First-principles data

* bixbyite In2O3 [Ia-3], Al_i, net charge +3 e: HSE06 on-site spring constant k_min of aluminum in the most compliant direction 28.7 eV/Å², intermediate principal value of the onsite force-constant tensor Φii of the aluminum atom 32.7 eV/Å², on-site force constant of Al along the stiffest direction 34.1 eV/Å²